formula, system, method, remark, nuclear quadrupole coupling constant C_Q of ¹⁷O [MHz], asymmetry η_Q of the quadrupole coupling tensor
amorphous InGaZnO4, "O atom (neighbours Ga at 1.90 Å (which has 3 O), In at 2.12 Å (5 O), In at 2.12 Å (5 O); 3.16 Å from the defect) at an O vacancy holding one H (charge -1; as H on metal; the missing O was bonded to 2 In and 1 Ga; nearest metals In at 1.9 Å, In at 2.5 Å, Ga at 3.1 Å, Ga at 3.7 Å and Ga at 3.8 Å)", HSE06 on r²SCAN geometries, "such values missed their lab check; a learned potential made the glass; it may ionize in a larger cell; metals trap two of the electrons, and in HSE06 such forms are almost never as stable as charge +1", 5.00, 0.57